Calculated properties

## Sn2VO6 (P21)
r²SCAN+U+rVV10 results
energy of formation: -2.13 eV/atom

## Mg3Ru2In5 (P4/mmm)
r²SCAN results
energy of formation: -0.04 eV/atom

## Tl4TiO4 (P2_1/c, no. 14)
r²SCAN results
energy of formation: -1.60 eV/atom

## SrCoSb2S5 (P2_1/c, no. 14)
r²SCAN results
energy of formation: -0.80 eV/atom

## MnScThO5 (Pc)
r²SCAN+U results
energy of formation: -3.41 eV/atom

## Y2ZnS4 (Pnma, no. 62)
r²SCAN results
energy of formation: -1.98 eV/atom

## Nb5Co4Ge (P1)
r²SCAN results
energy of formation: -0.13 eV/atom

## ZrFe4Be8 (I4/mmm, no. 139)
r²SCAN results
energy of formation: 0.00 eV/atom

## Ca3Ti2VN6 (P-1, no. 2)
r²SCAN results
energy of formation: -1.53 eV/atom

## ZnGa2SiS6 (P-4, no. 81)
r²SCAN+rVV10 results
energy of formation: -0.84 eV/atom

## Co2NbSi (Cmc2_1, no. 36)
r²SCAN results
energy of formation: -0.47 eV/atom

## In2GeSe5 (P-1, no. 2)
r²SCAN+rVV10 results
energy of formation: -0.47 eV/atom